Calculations on an O atom (bonded to 1 Ga and 2 Zn; 3.06 Å from the defect) at an O vacancy (charge 0; the missing O was bonded to 3 In; nearest metals In at 1.9 Å, In at 2.0 Å, In at 2.1 Å, Zn at 2.9 Å and Ga at 3.4 Å) in non-crystalline InGaZnO4 formed by cooling at 3 kelvin per picosecond with DFT (r2SCAN) (remark: such values missed their lab check; a learned potential made the glass) yield a ¹⁷O NMR quadrupolar coupling parameter C_Q of 5.20 MHz and a η_Q of 0.28.
With DFT (r2SCAN), we obtain for an O atom (bonded to 1 In, 2 Ga and 1 Zn; 3.96 Å from the defect) at an O vacancy holding one H (charge +1; as H on metal; the missing O was bonded to 1 Ga and 3 Zn; nearest metals Ga at 1.7 Å, Zn at 2.1 Å, Zn at 2.1 Å, Zn at 2.3 Å and Ga at 3.0 Å) in amorphous In-Ga-Zn oxide (In:Ga:Zn = 1:3:2) (remark: such values missed their lab check; a learned potential made the glass) a ¹⁷O NMR quadrupolar coupling parameter C_Q of 4.02 MHz and a η_Q of 0.34.